First-principles data

the SrAuCuGe₂(100) surface (space group I4̄m2) (film thickness 6.5 Å) was studied in LDA (remark: doubtful: it includes the strain energy of another functional's geometry), where its specific surface energy equals 1.25 J/m2.

Within RPA@r2SCAN, Sc₂SeSTe (space group Cm) is found to have an enthalpy of mixing ΔH_mix from the R3m end members Sc₂Se₂Te and Sc₂S₂Te of 5.478 meV per atom.

the CoNi₄(001) surface (space group I4/m) (film thickness 3.5 Å) was studied in r2SCAN+rVV10, where its specific surface energy equals 2.79 J/m2.

Within LDA, N substituting for C (site 3 of 5) in NbTaSi3C5 (space group P3m1) (20% N) is found to have a density of states N(E) averaged over approximately E_F ± 0.4 eV of 0.312 states/eV per atom.

The V_F[0] defect (2-fold site) in AgNi₂GaF₈ (space group Cmmm) (simulation box of 24 atoms) was studied in r2SCAN50, where its calculated HOMO-LUMO gap equals 3.983 eV, its total magnetic moment per cell equals 7 μB and its largest on-site spin moment equals 1.873 μB.

Within PBEsol, the Y₅CuGa₄(101) surface (space group P4/mmm) (film thickness 3.4 Å) is found to have an E_vac − E_F of 3.52 eV.

Within r2SCAN+D3(BJ), the H_O defect (site 2 of 4) in BiIO₄ (space group Pca2₁) (1 in every 16 substituted) is found to have a lattice parameter a of 5.622 Å, a lattice constant b of 10.97 Å, a unit-cell parameter c of 5.699 Å, an average distance from the dopant site to its nearest neighbor of 2.096 Å and a change in cell volume per atom of -1.079 %.

the V₄Fe₅Al(110) surface (space group P4/mmm) (film thickness 4.0 Å) was studied in r2SCAN+rVV10 (remark: doubtful), where its density of states N(E) averaged over approximately E_F ± 0.2 eV equals 0.650 states/eV per atom, its spin polarisation of the electronic states near the Fermi level equals -15.48 % and its largest on-site spin moment equals 2.644 μB.